[hybrid DFT (HSE06)] SnTi2PbO6 in Amm2, #38, Mn_Ti, 1 out of 8: calculated widest gap near the Fermi level = 1.713 eV, calculated gap between filled and empty levels = 1.713 eV, net spin moment of the cell = 3 μB, largest spin moment on one atom = 2.543 μB